First-principles data

Calculations on InGaAl₂N₃P (Pm) with OFR2 yield a cell volume per atom of 14 Å³ per atom. Calculations on Hf₆TaNbAl₄ (C2/m) with PET-OMAD-S (machine-learned potential) yield a cell volume per atom of 19 Å³ per atom. Calculations on CdPb₃Se₄ (Pm3̄m) with DFT (PBEsol) yield a cell volume per atom of 27 Å³ per atom. With DFT (PBEsol), we obtain for Ba₅In (P4/mmm) (+1.2% biaxial strain in the (100) plane) a cell volume per atom of 52 Å³ per atom. Calculations on Zn2PN3 (Cmc21) with DFT (LDA) yield a cell volume per atom of 10 Å³ per atom. With DFT (PBEsol), we obtain for BaYPt₂ (Amm2) a cell volume per atom of 25 Å³ per atom. Calculations on ZrHfRu₂ (P4/mmm) with r2SCAN+SOC yield a cell volume per atom of 17 Å³ per atom. Calculations on Si₂STeSe₂ (Cm) with rVV10 yield a cell volume per atom of 29 Å³ per atom.